## BeCdO2 (space group I-42d), (110) surface, 8.2 Å film
optB86b-vdW results
theoretical E_gap: 1.7 eV

## hexagonal TaSnSe2 (space group #194)
v2-sregTM results
theoretical E_gap: 0.0 eV

## triclinic ordered SiSbTe1.5S1.5 (space group #1)
HSE06+D3(BJ) results
theoretical E_gap: 1.1 eV

## tetragonal Cu2MoSe4 (space group #111), ultrathin sheet, 2 layers
rev-vdW-DF2 results
theoretical E_gap: 0.8 eV

## monoclinic Ba2SrMg3O6 (space group #5)
PBEsol results
theoretical E_gap: 3.2 eV

## hexagonal Ti2CoGa3(10-10) (space group #194), 8.7 Å film
HSE06 results
theoretical E_gap: 0.0 eV

## SrNiSi2, thin (11-20)-oriented layer, about 10 Å thick (on the ordered crystal's own axes), with Pd for the outermost Ni
HSE06 results
theoretical E_gap: 0.0 eV

## MnCo5 (space group P4/mmm), (101) surface, 11.9 Å film
HSE06 results
theoretical E_gap: 0.0 eV

## Zr4Ag3 (space group I4/mmm), (100) surface, 8.4 Å film
r²SCAN results
theoretical E_gap: 0.0 eV

## orthorhombic Ca2AuGa(110) (space group #38), 9.1 Å film
r²SCAN results
theoretical E_gap: 0.0 eV

## monoclinic Sc5SiS5(100) (space group #12), 16.5 Å film
PBEsol results
theoretical E_gap: 0.0 eV

## SrCuNiP2 (space group I-4m2), (100) surface, 6.0 Å film
HSE06 results
theoretical E_gap: 0.0 eV

## rhombohedral Ca2RuGa (space group #160)
r²SCAN+D3(BJ)-ATM results
theoretical E_gap: 0.0 eV

## rhombohedral GaSF (space group #160), ultrathin sheet, 2 layers
HISS results
theoretical E_gap: 1.7 eV

## tetragonal Ba2Au (space group #140)
PBEsol results
theoretical E_gap: 0.0 eV

## RhCu5, (010) film, about 7 Å thick, with Pt for the outermost Cu
HSE06 results
theoretical E_gap: 0.0 eV